Computed values

Formula  Case  Functional  Remark  Result
amorphous In-Ga-Zn-O (In:Ga:Zn = 2:3:1)  Ga atom (bonded to 5 O at 1.84 to 2.18 Å), defect-free, quenched sample 1  r2SCAN  such values missed their lab check; a learned potential made the glass  C_Q(⁷¹Ga) -17.0 MHz; asymmetry parameter of the nuclear quadrupole interaction 0.05
wurtzite AlN with Mg on 25% of the cation sites and Ta on 12.5% of the cation sites  (0001) film at -3% biaxial strain, one quasi-random Al30Mg12Ta6N48 cell  r2SCAN+rVV10  this method missed its lab check  ε_∞,⊥ 4.74; ε_∞,∥ 5.09